When a neutral Nb vacancy in Ca4Nb2O9 [P21/c] (site 4e at 0.18 0.51 0.34, Nb-rich) is calculated with r2SCAN, the formation energy is 14.44 eV.
We ran r2SCAN on Co and Ru on each other's sites in CoRu3 [P-6m2] (charge: 0) and found that its energy to exchange two nearby atoms is 0.07 eV.
When a Pm_Hg center in HgZnSe2 [#33] (growth conditions most conducive to defect formation) is calculated with r2SCAN+rVV10 with HSE06 band edges, the formation energy with Fermi level in mid gap is 0.96 eV.
We ran r2SCAN+rVV10 with HSE06 band edges on a Se_I center in TaTe4I [#2] (host decomposition products as atomic reservoirs) and found that its formation energy with Fermi level at valence band top (charge +1) is 1.27 eV, its formation energy with Fermi level at valence band top (charge 0) is 1.34 eV and its formation energy with Fermi level at valence band top (charge -1) is 1.55 eV.
We ran r2SCAN with HSE06 band edges on a La_Sr center in Sr6Y2Ga4O15 [#5] (2b lattice site, (x, y, z) = (0, 0.94, 0.5), growth limit where this defect forms most easily) (remark: further charges may be stable) and found that its formation energy with Fermi level in mid gap is -0.88 eV.
We ran r2SCAN on the (001) surface of CsCu5Se3 [Pmma] (ending in Cs over 2 Se, from the bulk band edges) (remark: The ionisation energy lies outside the usual range, so it may be wrong) and found that its electron affinity is 1.05 eV.
We ran r2SCAN+rVV10 with HSE06 band edges on vanadium incorporated on the Cd sublattice in Hg3CdS4 [#31] (growth conditions most conducive to defect formation) (remark: further charges may be stable) and found that its formation energy with Fermi level in mid gap is 0.22 eV.
We ran r2SCAN on Lu2BiO2 [#139] and found that its states at Fermi level with spin-orbit coupling is 0.11 per eV per atom.
We ran r2SCAN on a learned potential's paths on Pd diffusing interstitially in YPd2Si [#62] (path: the easiest) and found that its migration barrier is 0.30 eV.
When an Ag2FeGeSe4(110) slab [#31] (terminated by Fe over Se, from the bulk band edges) is calculated with HSE06, the electron affinity is 4.47 eV.
We ran r2SCAN+U on a CaTiF5(11-2) slab [#15] (terminated by F over F and F) and found that its moment within spheres of topmost atoms (Ti) is 0.70 μB.
When a SrPt4Ag(111) slab [#216] (terminated by Pt over Sr and, on the other side, terminated by Ag over 3 Pt) is calculated with r2SCAN, the mean surface energy is 1.38 J/m² and the mean tensile surface stress averaged over directions is 1.9 N/m.